DFT results

bare Co(0001), surface Co atom (bonded to 9 Co, and to I of the adsorbate; level with the adsorbate-free surface's top heavy atom; one of 3 alike) beside reacted HI (split into I (on Co) and H (on Co)), coverage 1.19 per nm² by PBEsol ΔSCF on r²SCAN+rVV10 geometries (remark: its lab check passed, but had no case like this; other products may be lower; about the mean of a spin-split line) => Co 2p3/2 CLS relative to the substrate component -0.20 eV